Computed values

According to HSE06 at r2SCAN's lattice, a nitrogen self-interstitial neighboring a nitrogen self-interstitial in aluminum nitride (AlN) (charge -2, Cs symmetry, local vibrational mode: the highest of 2) has a mode frequency (harmonic) of 1093 1/cm.

According to PBEsol, the band of the antisymmetric Hf-O stretch of OH bonded to Hf (mixed with the bend of OH bonded to Hf; the higher in wavenumber of 2 such; one mode per cell) at the reacting site before the step O-H* + O-Hf(OH)3* → (O)2Hf(OH)2* + H2O (earlier: HfCl4 binds at O-H and loses Cl as HCl, then H2O replaces the grafted group's Cl with OH, releasing HCl (three times)) on hydroxyl-covered (0001) face of alpha-Al2O3 with 15.3 bridged OH groups/nm² (slab model with a cell area of 1.4 nm²) (remark: such values missed their lab check in r2SCAN+rVV10) has a harmonic normal-mode frequency of 583 1/cm.

At the r2SCAN+rVV10 level, the band of the torsion of CH3 bonded to N (mixed with the antisymmetric Hf-N stretch of N bonded to two C and Hf; rock of CH3 bonded to N; one mode per cell) at the reacting site before the step O-H* + O-Hf(C5H5)(NMe2)2* → (O)2Hf(C5H5)(NMe2)* + HNMe2 (earlier: HfCp(NMe2)3 binds at O-H and loses NMe2 as HNMe2) on OH-terminated amorphous SiO2 (4.1 OH nm⁻²) (slab model with a cell area of 1.5 nm²) (remark: such values missed their lab check in r2SCAN+rVV10; one small patch, and a learned potential made the glass) shows a harmonic normal-mode frequency of 341 1/cm and a ν̃_harm with H replaced by ²H of 299 1/cm.

According to r²SCAN, N on O's site next to Y on Hf's site in HfO2 [Pca21] (charge +1, at a 3-fold site of O, C1 symmetry, local vibrational mode: the only one, mainly a stretch of O-N) (remark: its lab check passed, but had no case like this) has a mode frequency (harmonic) of 1045 1/cm, a harmonic frequency ω with nitrogen-15 substituted for the defect's nitrogen-14 atom of 1025 1/cm and a harmonic wavenumber after ¹⁶O → ¹⁸O isotopic substitution of one oxygen atom 1.38 Å from the defect's nitrogen of 1020 1/cm.

At the r2SCAN+rVV10 level, the band of the Si-N stretch of NH2 bonded to Si (3 modes per cell) at the reacting site before the step N-H* + Mo(NtBu)2(NMe2)2 → N-Mo(NtBu)2(NMe2)* + HNMe2 on β-Si3N4(0001) surface terminated with 6.0 NH2 and 6.0 NH per nm² (slab model with a cell area of 1.5 nm²) (remark: such values missed their lab check in r2SCAN+rVV10) shows an intensity-weighted centroid of the harmonic frequencies of 835 1/cm and a ν̃_harm with H replaced by ²H of 794 1/cm.

At the r2SCAN+rVV10 level, the band of the C-O stretch of O bonded to C and Ru (2 modes per cell) at the reacting site after the step W(CO)5* → W(CO)4* + CO* (earlier: W(CO)6 dissociates at its bond to CO) on uncovered (0001) face of ruthenium (slab model with a cell area of 1.0 nm²) (remark: such values missed their lab check in r2SCAN+rVV10; the product may have lower forms) shows an intensity-weighted centroid of the harmonic frequencies of 1530 1/cm.

According to rev-vdW-DF2, the band of the Ge-H stretch of GeH bonded to three Si (one mode per cell) at the reacting site after the step O-H* + SiMe3(NMe2) → O-SiMe3* + HNMe2 on Si0.5Ge0.5(100), with OH on each dimer's Si and H on its Ge, on alternate sides of the row (1.2 nm² cell) (remark: one random arrangement of the alloy; the product may have lower forms) has a harmonic normal-mode frequency of 1995 1/cm.

According to PBEsol, the band of the bend of OH bonded to Ga and In (the higher in wavenumber of 2 such; one mode per cell) at the reacting site before the step O-H* + Si2Cl6 → O-Si(SiCl3)Cl2* + HCl (SiCl3 = trichlorosilyl) on OH-terminated amorphous InGaZnO4 (6.9 OH nm⁻²) (slab model with a cell area of 1.2 nm²) (remark: such values missed their lab check in r2SCAN+rVV10; one small patch, and a learned potential made the glass) has a harmonic normal-mode frequency of 922 1/cm.